formula  symmetry  system  functional  remark  result
monoclinic HfO2  P21/c  Y on Hf's site, charge +1, spin 1, about C1 symmetry, nucleus: Hf with 7 O at 2.04 to 2.22 Å, 2.14 Å from the atom with the most spin  HSE06  a lower, rearranged state exists  ∫(ρ↑ − ρ↓) dV over the atom's Voronoi cell -0.014 electrons; integrated s spin density inside the atomic PAW sphere -0.001 electrons; atomic p spin population ρ_p (PAW sphere) -0.001 electrons; d-orbital spin population in the atom's PAW sphere -0.014 electrons
beta-trisilicon tetranitride  -  Ta at an interstitial site, charge +2, spin 3/2, about S6 symmetry, nucleus: Si with 4 N at 1.72 to 1.79 Å, 3.47 Å from the atom with the most spin, mean of 6 alike  HSE06  -  ∫(ρ↑ − ρ↓) dV over the atom's Voronoi cell 0.008 electrons; integrated s spin density inside the atomic PAW sphere 0.003 electrons; atomic p spin population ρ_p (PAW sphere) 0.002 electrons; d-orbital spin population in the atom's PAW sphere 0.001 electrons
elemental silicon  -  substitutional Mo impurity, charge -1, spin 1/2, about D2d symmetry, nucleus: Si with 4 Si at 2.36 Å, 6.67 Å from the atom with the most spin, mean of 8 alike  PBEsol on HSE06 geometries  -  ∫(ρ↑ − ρ↓) dV over the atom's Voronoi cell 0.000 electrons
4H-carborundum  -  Mn incorporated on the Si sublattice, 4H polytype, charge 0, spin 3/2, on the hexagonal site of Si, about C3v symmetry, nucleus: Si with 4 C at 1.87 to 1.89 Å, 3.12 Å from the atom with the most spin, mean of 3 alike  PBEsol on HSE06 geometries  may be spin-contaminated  ∫(ρ↑ − ρ↓) dV over the atom's Voronoi cell 0.028 electrons
α-quartz SiO2  P3221  Al on Si's site next to N on O's site, charge +1, spin 1/2, about C1 symmetry, nucleus: Si with 4 O at 1.59 to 1.65 Å, 4.19 Å from the atom with the most spin  DD-PBE0 on HSE06 geometries  -  ∫(ρ↑ − ρ↓) dV over the atom's Voronoi cell 0.001 electrons